Relaxed structures from a DFT study of As on Si's site next to a vacancy of Si in SiC (P63mc)

They can include metastable forms and reference structures, such as a clean host or a free molecule. Learned potentials proposed many of the starting structures, and made any amorphous part.

A periodic cell (AsC80Si78, charge -3), relaxed in HSE06:
159
Lattice="-6.1558 10.6622 0 7.6948 -2.6655 -10.0772 -12.3116 -5.3311 0" pbc="T T T"
Si -1.54 -2.666 -10.076
Si 1.555 2.665 -10.076
C -6.155 -5.329 -8.193
C -3.074 -5.332 -8.19
C -7.698 -2.669 -8.187
C -4.613 -2.661 -8.189
C -1.533 -2.662 -8.182
C 1.537 -2.668 -8.19
C 4.615 -2.661 -8.186
C -9.235 -0.001 -8.192
C -6.157 0.001 -8.194
C -3.075 0.003 -8.189
C -0.001 0.002 -8.188
C 3.075 -0.001 -8.188
C -10.778 2.662 -8.188
C -7.695 2.663 -8.194
C -1.536 2.666 -8.185
C 1.544 2.663 -8.184
C -6.153 5.331 -8.19
C -3.076 5.331 -8.188
C -0.001 5.33 -8.184
C -4.614 2.666 -8.001
Si -4.612 -6.22 -7.568
Si -3.074 -3.552 -7.568
Si -0.001 -3.57 -7.564
Si -6.152 -3.548 -7.567
Si -7.682 -0.878 -7.569
Si -4.616 -0.867 -7.572
Si -1.552 -0.881 -7.563
Si 1.532 -0.893 -7.562
Si 4.617 -0.888 -7.56
Si -9.219 1.782 -7.569
Si -6.113 1.801 -7.583
Si -3.121 1.8 -7.576
Si -0.009 1.782 -7.56
Si 3.079 1.777 -7.555
Si -7.677 4.431 -7.573
Si -4.619 4.393 -7.576
Si -1.55 4.436 -7.561
Si 1.541 4.444 -7.559
Si -3.082 7.095 -7.564
Si -0.002 7.106 -7.558
C -7.695 -6.218 -5.67
C -9.232 -3.557 -5.662
C -6.154 -3.553 -5.673
C -3.078 -3.555 -5.666
C -10.774 -0.889 -5.66
C -7.698 -0.891 -5.671
C -4.616 -0.88 -5.665
C -1.537 -0.892 -5.66
C 1.536 -0.891 -5.669
C -12.315 1.777 -5.664
C -9.238 1.774 -5.671
C 0.008 1.777 -5.659
C -10.773 4.442 -5.674
C -7.688 4.438 -5.666
C -1.54 4.443 -5.657
C -6.16 7.11 -5.661
C -3.08 7.112 -5.669
C -6.183 1.761 -5.649
C -3.046 1.762 -5.643
C -4.615 4.476 -5.644
Si -4.62 -2.654 -5.064
Si -4.616 2.666 -5.1
Si -9.226 5.322 -5.064
Si -6.157 -5.331 -5.044
Si -10.768 -2.667 -5.031
Si -7.692 -2.661 -5.039
Si -1.539 -2.666 -5.038
Si -9.232 0.001 -5.037
Si -6.164 0.007 -5.04
Si -3.072 0.007 -5.036
Si -0.001 -0.001 -5.037
Si 3.075 -0.005 -5.037
Si -10.769 2.664 -5.04
Si -7.693 2.655 -5.04
Si -1.538 2.66 -5.033
Si -6.147 5.332 -5.036
Si -3.085 5.335 -5.033
Si -0.004 5.332 -5.032
Si -4.619 7.994 -5.039
Si -1.545 7.997 -5.038
C -9.242 -5.344 -3.171
C -7.688 -2.66 -3.17
C -4.624 -2.633 -3.175
C -13.864 2.666 -3.171
C -10.764 2.669 -3.17
C -4.615 2.666 -3.168
C -12.344 5.313 -3.17
C -9.21 5.309 -3.176
C -4.623 7.993 -3.15
C -10.767 -2.667 -3.143
C -12.308 0.007 -3.144
C -9.233 0 -3.149
C -6.155 0 -3.147
C -3.079 -0.003 -3.144
C -0.002 -0.001 -3.148
C -7.694 2.666 -3.147
C -1.53 2.671 -3.141
C -6.16 5.33 -3.144
C -3.071 5.334 -3.143
C -7.703 7.992 -3.143
Si -10.761 -4.449 -2.5
Si -7.725 -4.436 -2.462
Si -12.303 -1.771 -2.509
Si -9.22 -1.783 -2.499
Si -6.176 -1.771 -2.51
Si -3.074 -1.768 -2.494
Si -13.847 0.902 -2.498
Si -10.77 0.903 -2.5
Si -7.696 0.888 -2.516
Si -4.619 0.895 -2.523
Si -1.539 0.892 -2.515
Si -12.32 3.525 -2.462
Si -9.238 3.533 -2.51
Si -6.15 3.549 -2.523
Si -15.385 3.556 -2.516
Si -3.081 3.554 -2.524
As -10.778 6.216 -2.458
Si -7.685 6.218 -2.494
Si -4.613 6.217 -2.515
Si -6.158 8.884 -2.513
C -12.313 3.366 -0.702
C -14.017 6.312 -0.702
C -10.603 6.317 -0.657
C -10.809 -4.455 -0.614
C -12.306 -1.771 -0.618
C -6.157 -1.776 -0.627
C -9.23 -1.75 -0.612
C -13.872 0.864 -0.611
C -10.745 0.88 -0.612
C -7.69 0.892 -0.621
C -4.623 0.889 -0.624
C -1.547 0.9 -0.622
C -3.086 3.542 -0.625
C -15.395 3.551 -0.63
C -9.231 3.553 -0.626
C -6.152 3.552 -0.624
C -7.66 6.208 -0.609
C -4.607 6.216 -0.622
C -9.226 8.92 -0.61
C -6.162 8.881 -0.621
Si -13.845 -2.658 -0.007
Si -10.757 -2.671 -0.009
Si -7.697 -2.722 -0.02
Si -12.304 0.019 -0.008
Si -6.16 -0.012 -0.006
Si -3.078 0.013 0
Si -0.011 0.001 -0.002
Si -16.916 2.671 -0.007
Si -13.808 2.693 -0.023
Si -10.821 2.693 -0.02
Si -7.704 2.67 -0.005
Si -4.621 2.66 -0.003
Si -9.252 5.338 -0.004
Si -3.074 5.322 -0.003
Si -15.346 5.352 -0.024
Si -10.777 7.976 -0.005
Si -7.702 7.991 0

A periodic cell (AsC80Si78, charge -1, net moment 2 μB), relaxed in HSE06:
159
Lattice="-6.1558 10.6622 0 7.6948 -2.6655 -10.0772 -12.3116 -5.3311 0" pbc="T T T"
Si -0.009 -5.343 -10.061
Si -1.537 -2.661 -10.074
Si 1.54 -2.649 -10.076
Si 4.626 -2.636 -10.073
Si -6.163 0.006 -10.062
Si -3.07 0.017 -10.067
Si -7.693 2.653 -10.063
C -6.155 -5.33 -8.192
C -3.076 -5.331 -8.189
C -7.696 -2.669 -8.187
C -4.615 -2.663 -8.189
C -1.536 -2.663 -8.186
C 1.539 -2.667 -8.19
C 4.616 -2.663 -8.188
C -9.237 -0.002 -8.188
C -6.163 -0.004 -8.181
C -3.075 0.002 -8.184
C 0 0 -8.19
C 3.078 -0.001 -8.19
C -10.777 2.664 -8.188
C -7.702 2.66 -8.182
C -1.541 2.665 -8.191
C 1.541 2.662 -8.186
C -6.156 5.333 -8.183
C -3.08 5.323 -8.161
C -0.001 5.329 -8.187
C -4.637 2.654 -8.065
Si -4.615 -6.219 -7.56
Si -6.153 -3.551 -7.56
Si -3.077 -3.553 -7.559
Si -0.003 -3.559 -7.554
Si -7.693 -0.887 -7.557
Si -4.617 -0.879 -7.562
Si -1.544 -0.883 -7.557
Si 1.536 -0.887 -7.559
Si 4.618 -0.884 -7.557
Si -9.232 1.776 -7.556
Si -6.133 1.789 -7.567
Si -3.118 1.797 -7.581
Si -0.008 1.779 -7.561
Si 3.078 1.776 -7.556
Si -7.692 4.435 -7.559
Si -4.639 4.385 -7.564
Si 1.54 4.439 -7.556
Si -3.08 7.116 -7.553
Si 0 7.106 -7.557
Si -1.529 4.423 -7.549
C -7.694 -6.219 -5.667
C -9.234 -3.557 -5.663
C -6.155 -3.554 -5.667
C -3.078 -3.555 -5.664
C -10.774 -0.89 -5.661
C -7.699 -0.892 -5.664
C -4.617 -0.883 -5.666
C -1.538 -0.891 -5.661
C 1.538 -0.891 -5.666
C -12.314 1.776 -5.664
C -9.238 1.774 -5.664
C -3.063 1.77 -5.656
C 0.003 1.776 -5.662
C -10.773 4.442 -5.668
C -7.691 4.439 -5.666
C -1.54 4.443 -5.658
C -4.617 4.46 -5.652
C -6.157 7.109 -5.66
C -3.079 7.108 -5.666
C -6.177 1.765 -5.648
Si -4.62 2.662 -5.07
Si -6.154 -5.331 -5.037
Si -7.695 -2.666 -5.045
Si -4.617 -2.659 -5.045
Si -1.54 -2.667 -5.039
Si -9.234 0 -5.038
Si -6.161 0.004 -5.04
Si -3.076 0.007 -5.043
Si -0.001 0 -5.04
Si 3.077 -0.004 -5.041
Si -10.771 2.666 -5.042
Si -7.695 2.659 -5.036
Si -1.542 2.659 -5.038
Si 1.539 2.663 -5.038
Si -9.229 5.326 -5.042
Si -6.153 5.33 -5.035
Si -3.084 5.33 -5.035
Si -0.001 5.332 -5.035
Si -4.62 7.995 -5.038
Si -1.541 7.997 -5.041
C -9.235 -5.336 -3.16
C -7.694 -2.664 -3.163
C -4.621 -2.658 -3.161
C -13.855 2.666 -3.161
C -10.769 2.667 -3.162
C -4.616 2.666 -3.159
C -12.307 5.333 -3.152
C -9.23 5.323 -3.166
C -10.769 -2.666 -3.147
C -12.309 0.004 -3.147
C -9.233 0 -3.149
C -6.156 -0.001 -3.147
C -3.076 0.001 -3.149
C 0.001 0 -3.15
C -7.697 2.667 -3.146
C -1.533 2.669 -3.147
C -6.158 5.332 -3.146
C -3.074 5.333 -3.147
C -7.697 7.994 -3.148
C -4.618 7.995 -3.15
Si -10.767 -4.446 -2.515
Si -7.688 -4.448 -2.522
Si -12.307 -1.773 -2.516
Si -9.228 -1.778 -2.518
Si -6.159 -1.78 -2.545
Si -3.079 -1.777 -2.532
Si -13.849 0.895 -2.513
Si -10.77 0.897 -2.515
Si -7.695 0.891 -2.521
Si -4.616 0.892 -2.526
Si -1.537 0.892 -2.521
Si -15.387 3.554 -2.519
Si -12.31 3.56 -2.523
Si -9.236 3.558 -2.521
Si -6.154 3.553 -2.523
Si -3.079 3.553 -2.524
Si -10.761 6.221 -2.504
Si -7.702 6.212 -2.509
Si -4.616 6.217 -2.518
Si -6.157 8.883 -2.52
C -12.316 3.362 -0.691
C -14.016 6.306 -0.689
C -10.633 6.26 -0.71
C -10.785 -4.447 -0.621
C -12.305 -1.771 -0.622
C -9.231 -1.764 -0.622
C -6.172 -1.766 -0.636
C -13.856 0.88 -0.619
C -10.76 0.889 -0.621
C -7.691 0.89 -0.624
C -4.615 0.891 -0.626
C -1.535 0.899 -0.625
C -15.395 3.55 -0.624
C -9.227 3.558 -0.628
C -6.15 3.553 -0.625
C -3.077 3.551 -0.626
C -7.663 6.21 -0.616
C -4.606 6.217 -0.623
C -9.203 8.928 -0.625
C -6.155 8.886 -0.625
Si -13.844 -2.657 -0.003
Si -10.767 -2.667 -0.002
Si -12.305 0.01 -0.001
Si -0.003 0.001 0.001
Si -7.695 2.673 -0.004
Si -4.616 2.668 -0.002
Si -9.246 5.341 -0.01
Si -6.142 5.33 0
Si -3.074 5.327 0
As -10.769 7.936 -0.018
Si -7.678 7.983 0.001
Si -4.615 7.994 -0.001

A periodic cell (AsC80Si78, net moment 3 μB), relaxed in HSE06:
159
Lattice="-6.1558 10.6622 0 7.6948 -2.6655 -10.0772 -12.3116 -5.3311 0" pbc="T T T"
Si -4.617 -7.994 -10.073
Si -6.155 -5.331 -10.074
Si -0.023 -5.338 -10.067
Si -1.541 -2.663 -10.074
Si 1.538 -2.643 -10.072
Si 4.618 -2.642 -10.072
Si -3.077 -0.001 -10.075
Si 0.002 -0.001 -10.074
Si 3.078 0 -10.072
Si -4.633 2.654 -10.065
Si -1.521 2.654 -10.066
Si 1.544 2.663 -10.076
Si 0.023 5.324 -10.065
As -3.078 5.345 -10.031
C -6.152 -5.321 -8.186
C -3.08 -5.332 -8.188
C -7.696 -2.665 -8.188
C -4.62 -2.661 -8.189
C -1.553 -2.668 -8.187
C 1.392 -2.584 -8.246
C 4.766 -2.582 -8.246
C -9.232 -0.001 -8.189
C -6.157 -0.002 -8.189
C -3.077 0.003 -8.188
C -0.001 0.008 -8.187
C 3.078 0.004 -8.186
C -10.759 2.663 -8.186
C -7.692 2.664 -8.189
C -4.624 2.664 -8.184
C -1.532 2.667 -8.184
C 1.541 2.666 -8.188
C -3.079 5.248 -8.169
C -6.162 5.328 -8.188
C 0.006 5.328 -8.186
Si -4.62 -6.222 -7.559
Si -3.085 -3.554 -7.559
Si -0.001 -3.561 -7.552
Si -6.156 -3.549 -7.559
Si -7.695 -0.89 -7.559
Si -4.616 -0.886 -7.56
Si -1.536 -0.89 -7.56
Si -9.228 1.776 -7.558
Si -6.157 1.774 -7.557
Si -3.076 1.782 -7.559
Si 0.002 1.778 -7.556
Si 3.078 1.777 -7.557
Si -7.698 4.44 -7.558
Si 1.542 4.44 -7.556
Si 0.001 7.101 -7.551
Si 1.549 -0.888 -7.549
Si 4.608 -0.886 -7.549
Si -4.622 4.456 -7.544
Si -1.534 4.458 -7.543
C -7.694 -6.214 -5.66
C -9.235 -3.554 -5.662
C -6.156 -3.552 -5.662
C -3.081 -3.554 -5.663
C -10.773 -0.889 -5.663
C -7.695 -0.889 -5.664
C -4.616 -0.888 -5.664
C -1.538 -0.889 -5.664
C 1.539 -0.884 -5.66
C -12.305 1.775 -5.661
C -9.231 1.776 -5.663
C -6.156 1.775 -5.663
C -3.077 1.778 -5.664
C 0 1.777 -5.662
C -10.773 4.442 -5.663
C -7.694 4.442 -5.664
C -4.62 4.438 -5.658
C -1.536 4.439 -5.659
C -6.162 7.105 -5.662
C -3.078 7.106 -5.482
Si -13.843 2.668 -5.051
Si -4.624 8 -5.051
Si -6.157 -5.331 -5.045
Si -7.698 -2.666 -5.044
Si -4.618 -2.665 -5.046
Si -1.539 -2.666 -5.045
Si -9.235 0 -5.042
Si -6.157 0 -5.045
Si -3.076 0.002 -5.045
Si 0.002 0 -5.042
Si 3.078 -0.002 -5.038
Si -10.771 2.664 -5.041
Si -7.694 2.666 -5.042
Si -4.617 2.664 -5.04
Si -1.538 2.666 -5.041
Si 1.538 2.665 -5.039
Si -9.233 5.329 -5.045
Si -6.155 5.332 -5.038
Si -3.078 5.325 -5.046
Si -0.001 5.332 -5.038
C -7.697 -2.666 -3.152
C -9.236 -0.001 -3.154
C -6.158 0.001 -3.154
C -3.077 0.002 -3.154
C 0.001 0 -3.153
C -10.77 2.666 -3.15
C -7.694 2.668 -3.154
C -4.617 2.663 -3.15
C -1.539 2.666 -3.152
C -12.312 5.331 -3.153
C -9.231 5.33 -3.154
C -7.695 7.997 -3.152
C -9.233 -5.331 -3.148
C -10.773 -2.666 -3.15
C -4.617 -2.665 -3.147
C -12.312 0 -3.149
C -13.842 2.669 -3.144
C -6.156 5.33 -3.149
C -3.078 5.32 -3.141
C -4.625 8 -3.144
Si -10.773 -4.443 -2.52
Si -7.696 -4.444 -2.521
Si -12.313 -1.776 -2.519
Si -9.237 -1.776 -2.522
Si -6.162 -1.775 -2.542
Si -3.073 -1.774 -2.542
Si -13.853 0.889 -2.522
Si -10.774 0.889 -2.52
Si -7.7 0.891 -2.528
Si -4.617 0.89 -2.523
Si -1.533 0.892 -2.527
Si -15.389 3.551 -2.524
Si -12.309 3.553 -2.519
Si -9.232 3.552 -2.522
Si -6.154 3.553 -2.519
Si -3.078 3.55 -2.515
Si -10.772 6.212 -2.544
Si -7.692 6.219 -2.521
Si -4.614 6.22 -2.522
Si -6.155 8.888 -2.519
C -10.772 -4.442 -0.624
C -12.312 -1.776 -0.624
C -9.235 -1.775 -0.626
C -6.18 -1.764 -0.635
C -13.851 0.888 -0.625
C -10.774 0.89 -0.625
C -7.703 0.892 -0.641
C -4.617 0.888 -0.629
C -1.531 0.892 -0.639
C -15.389 3.554 -0.625
C -12.309 3.555 -0.623
C -9.234 3.555 -0.626
C -6.155 3.553 -0.624
C -3.078 3.55 -0.62
C -13.85 6.22 -0.624
C -10.772 6.194 -0.643
C -7.694 6.221 -0.624
C -4.617 6.22 -0.625
C -9.21 8.898 -0.634
C -6.156 8.889 -0.623
Si -10.776 -2.666 0.001
Si -12.313 0.001 -0.001
Si -13.852 2.663 -0.001
Si -15.393 5.328 0.001
Si -3.078 5.33 -0.001
Si -4.615 7.996 -0.001

A periodic cell (AsC80Si78, charge +1), relaxed in HSE06:
159
Lattice="-6.1558 10.6622 0 7.6948 -2.6655 -10.0772 -12.3116 -5.3311 0" pbc="T T T"
Si -4.618 -7.994 -10.074
Si -3.079 -5.33 -10.076
C 4.61 -2.856 -8.251
C 2.958 0.111 -8.282
C -3.067 -5.33 -8.188
C -5.993 -5.226 -8.25
C -7.691 -2.655 -8.189
C -1.541 -2.666 -8.19
C 1.535 -2.702 -8.205
C -4.609 -2.649 -8.188
C -9.232 0.003 -8.189
C -6.156 0.003 -8.19
C -3.08 0.007 -8.193
C -0.039 0.014 -8.204
C -10.77 2.666 -8.186
C -7.693 2.666 -8.189
C -4.619 2.661 -8.191
C -1.539 2.666 -8.191
C 1.539 2.671 -8.19
C -6.153 5.327 -8.191
C -3.088 5.313 -8.191
C 0.004 5.325 -8.189
Si -3.084 -3.556 -7.556
Si -0.026 -3.574 -7.552
Si -7.693 -0.878 -7.557
Si -4.619 -0.879 -7.558
Si -1.572 -0.898 -7.553
As 1.537 -0.899 -7.558
Si -9.231 1.779 -7.557
Si -6.157 1.776 -7.559
Si -3.08 1.781 -7.558
Si -0.003 1.803 -7.552
Si -7.692 4.438 -7.557
Si -4.622 4.431 -7.557
Si -1.537 4.444 -7.558
Si 1.544 4.45 -7.555
Si -4.607 -6.231 -7.544
Si -6.156 -3.53 -7.545
Si 3.097 1.818 -7.54
Si -3.078 7.079 -7.541
Si 0.019 7.11 -7.544
C -3.076 -3.553 -5.663
C -9.231 -3.548 -5.661
C -6.152 -3.545 -5.66
C -10.77 -0.889 -5.663
C -7.694 -0.887 -5.663
C -4.615 -0.884 -5.664
C -1.54 -0.889 -5.664
C -12.304 1.772 -5.66
C -9.233 1.777 -5.663
C -6.156 1.777 -5.665
C -3.076 1.779 -5.665
C 0.003 1.778 -5.664
C -10.761 4.441 -5.659
C -7.691 4.443 -5.664
C -4.617 4.44 -5.664
C -1.537 4.443 -5.664
C -6.156 7.109 -5.664
C -3.081 7.102 -5.66
C 1.539 -0.889 -5.631
C -7.682 -6.225 -5.473
Si -9.223 -5.308 -5.026
Si -6.128 -5.319 -5.043
Si -10.772 -2.659 -5.035
Si -7.687 -2.659 -5.033
Si -4.613 -2.66 -5.039
Si -1.541 -2.667 -5.036
Si -12.308 -0.002 -5.038
Si -9.232 0.002 -5.038
Si -6.156 0.002 -5.042
Si -3.082 0.004 -5.04
Si -0.024 0.014 -5.026
Si -10.769 2.666 -5.034
Si -7.695 2.665 -5.043
Si -4.618 2.664 -5.043
Si -1.541 2.669 -5.04
Si -9.227 5.332 -5.038
Si -6.155 5.326 -5.04
Si -3.078 5.322 -5.037
Si -4.616 7.97 -5.021
Si -1.532 7.973 -5.04
C -10.771 -2.665 -3.151
C -4.615 -2.664 -3.152
C -12.31 0 -3.151
C -9.234 0 -3.15
C -6.156 -0.001 -3.152
C -3.076 0 -3.153
C -7.696 2.665 -3.154
C -4.616 2.666 -3.154
C -1.536 2.666 -3.153
C -6.154 5.335 -3.154
C -3.077 5.331 -3.151
C -7.692 7.997 -3.151
C -9.239 -5.328 -3.14
C -7.694 -2.665 -3.148
C 0.001 0 -3.148
C -13.85 2.658 -3.143
C -10.772 2.666 -3.149
C -12.303 5.336 -3.144
C -9.23 5.333 -3.15
C -4.617 7.998 -3.146
Si -10.775 -4.437 -2.512
Si -7.689 -4.441 -2.518
Si -12.308 -1.774 -2.524
Si -9.233 -1.776 -2.518
Si -6.154 -1.779 -2.524
Si -3.077 -1.778 -2.525
Si -13.848 0.883 -2.515
Si -10.772 0.889 -2.52
Si -7.696 0.888 -2.528
Si -4.617 0.887 -2.534
Si -1.541 0.891 -2.521
Si -15.385 3.553 -2.517
Si -12.31 3.555 -2.521
Si -9.235 3.556 -2.524
Si -6.159 3.557 -2.536
Si -3.076 3.556 -2.529
Si -10.767 6.222 -2.517
Si -7.693 6.22 -2.52
Si -4.615 6.217 -2.518
Si -6.158 8.885 -2.515
C -10.775 -4.441 -0.621
C -12.306 -1.772 -0.633
C -9.233 -1.777 -0.624
C -6.155 -1.781 -0.626
C -13.85 0.887 -0.622
C -10.772 0.89 -0.625
C -7.695 0.888 -0.627
C -4.618 0.886 -0.635
C -1.54 0.89 -0.627
C -15.389 3.555 -0.625
C -12.312 3.554 -0.626
C -9.237 3.557 -0.626
C -6.162 3.559 -0.641
C -3.076 3.558 -0.634
C -13.851 6.219 -0.625
C -10.771 6.219 -0.623
C -7.693 6.221 -0.625
C -4.615 6.221 -0.624
C -9.233 8.88 -0.634
C -6.156 8.888 -0.623
Si -4.608 2.664 -0.06
Si -7.697 -2.669 -0.004
Si -15.388 0.003 -0.003
Si -12.311 0.001 0
Si -9.238 -0.002 -0.005
Si -6.156 -0.007 -0.036
Si -3.077 0.005 -0.02
Si -16.928 2.669 -0.001
Si -13.85 2.666 -0.002
Si -10.776 2.666 -0.006
Si -7.7 2.668 -0.035
Si -1.542 2.666 -0.017
Si -15.39 5.331 -0.001
Si -12.312 5.33 -0.003
Si -9.232 5.335 -0.005
Si -6.154 5.335 -0.006
Si -10.77 7.994 -0.004
Si -7.693 7.999 -0.001

A periodic cell (AsC80Si78, charge +1, net moment 2 μB), relaxed in HSE06:
159
Lattice="-6.1558 10.6622 0 7.6948 -2.6655 -10.0772 -12.3116 -5.3311 0" pbc="T T T"
Si -4.615 -7.991 -10.075
Si -0.029 -5.342 -10.071
Si -3.076 -0.003 -10.076
Si 3.079 0.006 -10.075
Si -4.639 2.647 -10.072
Si -1.516 2.648 -10.072
Si 0.026 5.323 -10.068
C 4.783 -2.558 -8.262
C -6.148 -5.314 -8.189
C -3.079 -5.33 -8.189
C -7.694 -2.663 -8.189
C -4.615 -2.66 -8.19
C -1.544 -2.667 -8.188
C 1.394 -2.582 -8.245
C -9.233 0.001 -8.189
C -6.157 -0.004 -8.19
C -3.075 0.001 -8.189
C 0.001 0.003 -8.189
C 3.079 0.009 -8.188
C -10.762 2.668 -8.188
C -7.694 2.664 -8.189
C -4.625 2.652 -8.189
C -1.534 2.659 -8.189
C 1.541 2.668 -8.188
C -3.087 5.136 -8.217
C -6.164 5.326 -8.188
C 0.004 5.332 -8.187
Si -4.619 -6.217 -7.558
Si -3.084 -3.554 -7.558
Si -6.153 -3.543 -7.559
Si -7.695 -0.889 -7.559
Si -4.615 -0.887 -7.56
Si -1.536 -0.89 -7.557
Si -9.23 1.776 -7.556
Si -6.165 1.766 -7.556
Si -3.078 1.774 -7.556
Si 0.009 1.775 -7.553
Si 3.08 1.784 -7.556
Si -7.706 4.437 -7.555
Si 1.548 4.442 -7.553
Si -0.01 -3.571 -7.54
Si 1.556 -0.871 -7.539
Si 4.615 -0.863 -7.549
Si -4.662 4.423 -7.535
Si -1.5 4.434 -7.533
Si 0.01 7.102 -7.546
C -7.696 -6.211 -5.663
C -9.235 -3.552 -5.662
C -3.08 -3.554 -5.663
C -6.156 -3.55 -5.663
C -10.774 -0.887 -5.662
C -7.696 -0.888 -5.665
C -4.616 -0.887 -5.664
C -1.538 -0.888 -5.664
C 1.538 -0.881 -5.657
C -12.308 1.777 -5.661
C -9.232 1.777 -5.663
C -6.157 1.776 -5.664
C -3.078 1.779 -5.664
C 0 1.779 -5.662
C -10.773 4.444 -5.664
C -7.695 4.442 -5.663
C -4.624 4.438 -5.659
C -1.536 4.443 -5.659
C -6.163 7.105 -5.658
C -3.087 7.113 -5.458
Si -9.233 -5.328 -5.034
Si -6.156 -5.328 -5.046
Si -10.772 -2.663 -5.038
Si -7.698 -2.664 -5.045
Si -4.618 -2.664 -5.049
Si -1.543 -2.664 -5.043
Si -12.309 0.004 -5.033
Si -9.234 0.001 -5.041
Si -6.158 0 -5.047
Si -3.077 0.002 -5.047
Si -0.001 0.004 -5.039
Si -13.836 2.679 -5.044
Si -10.77 2.667 -5.04
Si -7.695 2.665 -5.041
Si -4.619 2.66 -5.038
Si -1.538 2.664 -5.038
Si -9.234 5.33 -5.046
Si -6.16 5.331 -5.032
Si -3.082 5.315 -5.038
Si -4.637 8.01 -5.035
C -7.699 -2.666 -3.153
C -9.235 0 -3.152
C -6.157 0.002 -3.155
C -3.076 0.004 -3.155
C 0.001 0.002 -3.152
C -10.771 2.666 -3.151
C -7.693 2.667 -3.153
C -4.617 2.666 -3.151
C -1.539 2.669 -3.153
C -12.314 5.33 -3.155
C -9.23 5.329 -3.155
C -7.694 7.998 -3.151
C -9.234 -5.329 -3.148
C -10.774 -2.664 -3.15
C -4.617 -2.666 -3.147
C -12.312 0.002 -3.149
C -13.846 2.67 -3.144
C -6.156 5.331 -3.147
C -3.08 5.324 -3.142
C -4.627 8.003 -3.138
Si -6.165 -1.774 -2.554
Si -3.072 -1.772 -2.552
Si -10.772 6.208 -2.557
Si -10.772 -4.441 -2.519
Si -7.697 -4.444 -2.524
Si -12.311 -1.775 -2.52
Si -9.238 -1.775 -2.523
Si -13.852 0.89 -2.521
Si -10.773 0.89 -2.52
Si -7.699 0.891 -2.53
Si -4.617 0.892 -2.53
Si -1.532 0.895 -2.531
Si -15.39 3.555 -2.52
Si -12.308 3.553 -2.52
Si -9.232 3.551 -2.524
Si -6.155 3.554 -2.519
Si -3.078 3.551 -2.515
Si -7.693 6.22 -2.522
Si -4.617 6.222 -2.519
Si -6.158 8.892 -2.516
C -10.772 6.182 -0.65
C -10.771 -4.441 -0.625
C -12.31 -1.774 -0.626
C -9.235 -1.775 -0.627
C -6.182 -1.765 -0.639
C -13.85 0.889 -0.626
C -10.771 0.889 -0.625
C -7.7 0.89 -0.635
C -4.616 0.892 -0.634
C -1.528 0.896 -0.642
C -15.389 3.555 -0.625
C -12.308 3.552 -0.625
C -9.232 3.552 -0.627
C -6.155 3.554 -0.624
C -3.077 3.553 -0.622
C -13.85 6.22 -0.625
C -7.694 6.222 -0.624
C -4.617 6.221 -0.624
C -9.209 8.901 -0.637
C -6.158 8.891 -0.622
Si -13.848 -2.659 0
Si -10.777 -2.665 -0.001
Si -12.312 0.002 -0.002
Si -9.236 0.001 0.001
Si -6.149 0.023 -0.015
Si -3.073 0.032 -0.016
Si -16.926 2.666 0
Si -13.853 2.662 -0.002
Si -7.69 2.666 0
Si -15.395 5.328 0
Si -6.149 5.33 0.001
Si -3.077 5.332 -0.001
As -10.774 7.997 -0.011
